Simulation summary

Formula, System, Functional, Remark, Initial-state chemical shift of the In 1s binding energy from its mean in the defect-free film [eV], "In 1s BE shift (initial state only, same atom, defective minus pristine) [eV]"
non-crystalline In–Ga–Zn oxide with [In]:[Ga]:[Zn] = 3:2:1, "In atom (bonded to 5 O; 3.64 Å from the defect) at an O vacancy holding one H (charge +1; as H on metal; the missing O was bonded to 1 In, 1 Ga and 1 Zn; nearest metals Ga at 1.8 Å, Zn at 1.9 Å, In at 2.3 Å, Ga at 3.2 Å and Ga at 3.5 Å)", r2SCAN, "not checked against measurements; a learned potential made the glass; without the cell's charged background, about 0.2 eV higher per unit of positive charge; with the core hole its sign may differ", 0.39, 0.31
"indium gallium oxide (amorphous, 2 In per 1 Ga)", "In atom (bonded to 6 O; to 7 O without the defect; 3.15 Å from the defect) at interstitial H (charge -1; as a hydroxyl; nearest metals Ga at 2.4 Å, In at 2.6 Å, Ga at 2.8 Å, In at 3.0 Å and In at 3.1 Å)", r2SCAN, "not checked against measurements; a learned potential made the glass; metals trap two of the electrons, and in HSE06 such forms are almost never as stable as charge +1; without the cell's charged background, about 0.2 eV higher per unit of positive charge; with the core hole its sign may differ", 0.07, -0.21
non-crystalline In–Ga–Zn oxide with [In]:[Ga]:[Zn] = 1:4:1, "In atom (with a share of the trapped electrons; neighbours O at 2.07, 2.19, 2.24 and 2.32 Å; nearest metal Ga at 2.61 Å; 3.93 Å from the defect) at interstitial H (charge -1; as a hydroxyl; nearest metals Ga at 2.3 Å, Ga at 2.4 Å, Ga at 2.6 Å, Ga at 2.7 Å and Ga at 2.8 Å)", r2SCAN, "not checked against measurements; a learned potential made the glass; metals trap two of the electrons, and in HSE06 such forms are almost never as stable as charge +1; includes a lasting rearrangement of the glass; without the cell's charged background, about 0.2 eV higher per unit of positive charge; with the core hole its sign may differ", -0.09, -0.20
non-crystalline In–Ga–Zn oxide with [In]:[Ga]:[Zn] = 4:1:1, "In atom (bonded to 5 O; to 6 O without the defect; 2.64 Å from the defect) at interstitial H (charge -1; as H on metal; nearest metals In at 1.8 Å, Zn at 2.0 Å, In at 2.6 Å, Ga at 3.0 Å and Ga at 3.2 Å)", r2SCAN, "not checked against measurements; a learned potential made the glass; usually not the lowest form at this charge; without the cell's charged background, about 0.2 eV higher per unit of positive charge; with the core hole its sign may differ", 0.02, 0.24